## bilayer of GaSe-type Ga2SSe (S-Ga-Ga-Se from the bottom) on ZrS2 midway between AbC AccA and AbC BaaB stacking, stacking order: bottom → top, anions: uppercase, in-plane lattices: strained to match
r2SCAN+rVV10 results
remark: not checked against measurements
energy relative to AbC AccA stacking: 18.46 meV per unit cell
vdW gap d_vdW (atomic plane to atomic plane): 3.208 angstrom
electrostatic potential of the top vacuum region relative to the bottom one: 252.9 mV